Calculated properties

crystal; space group; case; measured; method; result
cubic YCr2Ga; #225; -; -; r2SCAN+rVV10; ΔE_f -0.18 eV atom⁻¹
trigonal LiCuZrI6; #143; -; -; HSE; calculated energy gap 2.23 eV
hexagonal NaCuTe; #187; element: Na; -; r2SCAN+rVV10; frequency of the softest of the zone-centre optic and cell-doubling modes from r2SCAN with van der Waals interactions 23 cm⁻¹
ScTi2Os3; P4/mmm; -; -; r²SCAN; ΔE_f -0.68 eV atom⁻¹
rhombohedral BaCaNH; #160; gap: G0W0; -; the Bethe-Salpeter equation (on r2SCAN's bands); "S_1 exciton binding energy (BSE) 0.520 eV; energy of the first bright exciton relative to the lowest singlet exciton 5 meV; total oscillator strength of the first bright excitonic transition 0.46 per nm³; lowest bright exciton oscillator strength for optimally polarised light 0.7 per nm³; singlet–triplet exchange splitting of the lowest exciton 99.0 meV"
rhombohedral Li5AgAs2; #166; -; -; HSE; "calculated min. direct gap 1.71 eV; mass density 3.56 g/cm³; decomposition energy (negative if stable) 36 meV/atom"
orthorhombic V2Mo3Si3; #42; -; -; r2SCAN+rVV10; calculated energy gap 0.00 eV
monoclinic Ti3Mo2Ga3H; #12; -; -; r²SCAN; calculated energy gap 0.00 eV
SrGa2Se4; P4/nbm; -; -; HSE; calculated energy gap 2.67 eV
rhombohedral ZrSe2; #166; -; ZrSe2 (hexagonal, P-3m1): density 5.48 g/cm³; r2SCAN+D4; "mass density 5.15 g/cm³; decomposition energy (negative if stable) 8 meV/atom"
rhombohedral Cd2SnSe3; #160; -; -; LDA; net magnetic moment μ 0.00 μB per atom
monoclinic AgHg2Te2I; #8; -; -; HSE06+D3; ΔE_f -0.20 eV atom⁻¹